First-principles data

According to GGA-PBE, ordered Mg0.5Zn0.5Se (P3m1, #156) has a directionally averaged hole effective mass (harmonic mean) of 0.394 m_e.

At the GGA-PBE level, Fe3SSe2 (P-3m1, #164) shows a magnetization M of 0.94 μB per atom.

According to CHGNet 0.3.0 (machine-learned potential), C2TaW (P4/mmm, #123) (under biaxial strain of +1.2% in the (100) plane) has an E_strain of 1.429 meV per atom and a mean in-plane stress (negative in compression) of 1.820 GPa.

According to PBE+U, Mg4MnNi3O8 (R-3m, #166) has a cell parameter a of 6.041 Å and a length of lattice vector c of 14.75 Å.

At the HSE06@PBE level, SnGeSi2O8 (Immm) (at 3 GPa) shows a computed energy band gap of 4.57 eV.

At the GGA-PBEsol level, Fe2O3 (R-3c) (+2% biaxial strain in the (0001) plane) (remark: doubtful) shows an E_strain of 6.767 meV per atom.

According to GGA-PBE, corundum O3V2 (R-3c, #167) has a magnetization M of 0.45 μB per atom.

At the GGA-PBEsol level, siderite (CFeO3) (R-3c, #167) (under biaxial strain of +1% in the (11-20) plane) shows a DOS within ~0.2 eV of EF of 0.886 states/eV per atom, an electron spin polarization in an energy window around EF of -100 %, a maximum local spin moment of 3.371 μB, an E_strain of 0.990 meV per atom and a mean in-plane stress (negative in compression) of 1.660 GPa. Measurements on unstrained CFeO3 (calcite type, R-3c) find an ordered moment of 5 μB (for Fe, neutron diffraction).